[r2SCAN+rVV10] amorphous SiO2 surface model (OH coverage = 4.1 nm⁻²), band of the bend of CH bonded to two C and Hf (mixed with the C-C stretch of CH bonded to two C and Hf; the 4th highest in wavenumber of 6 such; 2 modes per cell) at the reacting site before the step O-H* + (O)2Hf(C5H5)(NMe2)* → (O)3Hf(C5H5)* + HNMe2 (earlier: HfCp(NMe2)3 binds at O-H and loses NMe2 as HNMe2, then the grafted group loses NMe2 as HNMe2 to another O-H), 1.5 nm² cell (remark: such values missed their lab check in r2SCAN+rVV10; one small patch, and a learned potential made the glass): lowest harmonic frequency in the band = 1029 1/cm, highest harmonic normal-mode frequency within the band = 1036 1/cm, harmonic frequency (E ⊥ surface) = 1030 1/cm, harmonic wavenumber ν̃ probed by an in-plane electric field = 1035 1/cm